Simulation summary

freestanding ZrO2 membrane with (101) faces and 6 cation layers, derived from the tetragonal P42/nmc polymorph, indexed on a 3.6 × 3.6 × 5.2 Å cell, with 2 H2O taken up on each face, doped with 2 La for Zr and 1 O vacancy per 45 Å² cell, dopants in the second cation layer
functional: r²SCAN+rVV10
remark: this method missed its lab check; includes a lasting rearrangement of the host
energy of segregation from the slab's innermost layers (negative when energetically favourable): -0.301 eV per La